Formula & Symmetry & Functional & Alloy formation enthalpy from the C2/m parent compounds Li5SbO5 and Na5SbO5 [meV per atom] \\
\hline
Li3 Na2 O5 Sb1 & Cm, No. 8 & r2SCAN & 59.10 \\
Li2 Na3 O5 Sb1 & Cm, No. 8 & r2SCAN & 37.42 \\